Computed values

At the r2SCAN+rVV10 level, a loss peak (mostly the O-H stretch of OH bonded to Hf and Si) in the infrared difference spectrum (after less before, reacting groups only, field normal to the surface, 20 cm-1 line width) of the step Hf-O-H* + InMe3 → Hf-O-InMe2* + CH4 (earlier: HfCl4 binds at O-H and loses Cl as HCl, then H2O replaces the grafted group's Cl with OH, releasing HCl (three times)) on α-cristobalite SiO2(101) surface with 4.9 single silanol groups per nm² (slab model with a cell area of 1.6 nm²) (remark: such values missed their lab check in r2SCAN+rVV10; the product may have lower forms) shows a harmonic frequency of 3693 cm^-1.